harmonic transition-state theory on optB88-vdW//rev-vdW-DF2 gives the H-elimination step cyclo[C(CHCH2)CHCHCHCH]* → cyclo[C(CHCH)CHCHCHCH]* + H* on an Ru(10-11) slab (remark: the same calculation in rev-vdW-DF2 missed its lab check on barriers) a log10 of the forward rate constant in s⁻¹ (200 °C) of 9.3, a log10 of the forward rate constant in s⁻¹ (300 °C) of 10.0, a log10 of the forward rate constant in s⁻¹ (400 °C) of 10.5 and a log10 of the backward rate constant in s⁻¹ (300 °C, per site at unit coverages) of 7.5.
harmonic transition-state theory on rev-vdW-DF2 gives the reaction Mo(C6H6)(CO)3* + O* → Mo(C6H6)(CO)2* + CO2* on the Mo(110) surface (remark: this method missed its lab check on barriers) a log10 of the forward rate constant in s⁻¹ (200 °C, per site at unit coverages) of -11.8, a log10 of the forward rate constant in s⁻¹ (300 °C, per site at unit coverages) of -7.4, a log10 of the forward rate constant in s⁻¹ (400 °C, per site at unit coverages) of -4.3 and a log10 of the backward rate constant in s⁻¹ (300 °C, per site at unit coverages) of 3.3.